Q: What does r2SCAN give for Ba2TiSnS6 (Fm-3m)?
A: The lowest Γ-point phonon frequency excluding acoustic modes (imaginary reported as negative) is -124.8 cm-1.

Task: estimate the HSE12s result for hexagonal Au-Ag-In compound Au₃Ag₂In (P-6m2).
Answer: lowest Γ-point phonon frequency excluding acoustic modes (imaginary reported as negative) 32.66 cm-1

Q: What does PBEsol give for monoclinic La₃YSc₄S₁₂ (lanthanum yttrium scandium sulfide) (Pm)?
A: The lowest Γ-point phonon frequency excluding acoustic modes (imaginary reported as negative) is 50.21 cm-1, the ε_∞ (isotropic average) is 8.468 and the directionally averaged long-wavelength refractive index is 2.910.

Q: What does PBEsol give for rhombohedral InGa₅TlSb₇ (indium gallium thallium antimonide) (R3m)?
A: The lowest Γ-point phonon frequency excluding acoustic modes (imaginary reported as negative) is 19.16 cm-1.

Task: estimate the MACE-MPA-0+D3(BJ) (machine-learned potential) result for Ba2CuAgCd2S5 (Cm) (+2.25% biaxial strain in the (001) plane, other dimensions held).
Answer: lowest Γ-point phonon frequency excluding acoustic modes (imaginary reported as negative) 39.08 cm-1

Q: What does PBEsol give for BaMgPd2Ag2 (P-3m1)?
A: The lowest Γ-point phonon frequency excluding acoustic modes (imaginary reported as negative) is 26.87 cm-1.

Q: What does r2SCAN+D3(BJ) give for monoclinic BaBi₂O₄ (barium bismuth oxide) (C2/m)?
A: The lowest Γ-point phonon frequency excluding acoustic modes (imaginary reported as negative) is 36.98 cm-1.

Task: estimate the PET-OMAD-S (machine-learned potential) result for rhombohedral Cd₂In₃AlO₈ (cadmium indium aluminum oxide) (R-3m).
Answer: lowest Γ-point phonon frequency excluding acoustic modes (imaginary reported as negative) 86.65 cm-1, mean κ_lat (T = 300 K) 10.71 W/(m K), basal-plane (⊥ c) lattice thermal conductivity at T = 300 K 10.44 W/(m K), c-axis lattice thermal conductivity at 300 K 11.26 W/(m K) and average κ_L at 300 K (isotopically pure) 10.83 W/(m K)

Task: estimate the HSE06+D3 result for trigonal Mg₂Al₂Se₅ (magnesium aluminum selenide) (P-3m1).
Answer: lowest Γ-point phonon frequency excluding acoustic modes (imaginary reported as negative) 34.88 cm-1

Task: estimate the r2SCAN+D3(BJ)-ATM result for trigonal CsScS₂O₈ (P-3m1).
Answer: lowest Γ-point phonon frequency excluding acoustic modes (imaginary reported as negative) -86.97 cm-1, ε_∞ (isotropic average) 2.506, directionally averaged long-wavelength refractive index 1.583 and n_e − n_o -0.037
Experimentally, CsScS2O8 (trigonal, anhydrous alum type, P321) has a refractive index of 1.558 (single crystal, at 589 nm, in the basal plane).

Task: estimate the PBEsol result for monoclinic Ge₂BiGaSe₅ (Cm).
Answer: lowest Γ-point phonon frequency excluding acoustic modes (imaginary reported as negative) -119.4 cm-1

Q: What does HSE06 give for hexagonal Sr-In compound SrIn₅ (P6/mmm)?
A: The lowest Γ-point phonon frequency excluding acoustic modes (imaginary reported as negative) is 39.31 cm-1.

Q: What does PBEsol give for orthorhombic CsRbSbF₅ (Amm2) (-1.6% equibiaxial strain in (100))?
A: The lowest Γ-point phonon frequency excluding acoustic modes (imaginary reported as negative) is 25.04 cm-1, the ε_∞ (isotropic average) is 2.496 and the directionally averaged long-wavelength refractive index is 1.580.

Task: estimate the PBEsol result for CuAuZnGeSe4 (I-4) (on the lattice of CuAuZnGeS4).
Answer: lowest Γ-point phonon frequency excluding acoustic modes (imaginary reported as negative) -42.09 cm-1

Task: estimate the PBEsol result for orthorhombic AgCNS (Pnnm) (+0.75% equibiaxial strain in (001)).
Answer: lowest Γ-point phonon frequency excluding acoustic modes (imaginary reported as negative) 18.38 cm-1

Task: estimate the PBEsol result for orthorhombic Mg-Cu-Al compound MgCuAl (Imma).
Answer: lowest Γ-point phonon frequency excluding acoustic modes (imaginary reported as negative) 88.97 cm-1, e-ph coupling constant 0.195 and electronic MFP λ_e (T = 300 K) 23.65 nm

Q: What does r2SCAN give for orthorhombic GaAlB₂P₄ (Amm2) (-1% equibiaxial strain in (001))?
A: The lowest Γ-point phonon frequency excluding acoustic modes (imaginary reported as negative) is 111.4 cm-1.

Q: What does PBEsol give for half-Heusler TiIrAs (F-43m)?
A: The lowest Γ-point phonon frequency excluding acoustic modes (imaginary reported as negative) is 205.1 cm-1 and the n_e − n_o is 0.000.

Q: What does HSE06 give for trigonal InAl₅AsSb₅ (P3m1) (pressure: 6 GPa)?
A: The lowest Γ-point phonon frequency excluding acoustic modes (imaginary reported as negative) is 30.00 cm-1.

Q: What does SevenNet-l3i5 (machine-learned potential) give for tetragonal Ti-Mn-Pt compound TiMnPt₂ (I4/mmm)?
A: The lowest Γ-point phonon frequency excluding acoustic modes (imaginary reported as negative) is 79.90 cm-1.

Q: What does PET-OMAD-S (machine-learned potential) give for trigonal TiMoCN (P31m)?
A: The lowest Γ-point phonon frequency excluding acoustic modes (imaginary reported as negative) is 200.3 cm-1.

Task: estimate the HSE12s result for tetragonal Ca-Au-Zn-Sn compound CaAuZn₂Sn (I4mm) (in the CaAuZn₂Ge lattice).
Answer: lowest Γ-point phonon frequency excluding acoustic modes (imaginary reported as negative) 52.50 cm-1

Q: What does PBEsol give for rhombohedral Cd₄BeS₄Se (R3m)?
A: The lowest Γ-point phonon frequency excluding acoustic modes (imaginary reported as negative) is 25.68 cm-1.

Task: estimate the r2SCAN result for orthorhombic tantala (Cmmm) (shear strain of +1.2% between the [100] and [010] directions).
Answer: lowest Γ-point phonon frequency excluding acoustic modes (imaginary reported as negative) -32.10 cm-1